{"formula": "α-cristobalite SiO2(101) with a single-silanol density of 4.9 nm⁻²", "case": "band of the Ge-O stretch of OH bonded to Ge (mixed with the motion of the slab's own bonds; the lower in wavenumber of 2 such; one mode per cell) at the reacting site after the step Ge-O-H* + Hf(NMe2)4 → Ge-O-Hf(NMe2)3* + HNMe2 (earlier: GeCl4 binds at O-H and loses Cl as HCl, then H2O replaces the grafted group's Cl with OH, releasing HCl (three times)), 1.6 nm² per periodic cell", "xc": "GGA-PBEsol", "remark": "not checked against measurements; the product may have lower forms; less sure, as it couples to atoms that were held", "out-of-plane IR intensity per cell [km/mol]": 2.5}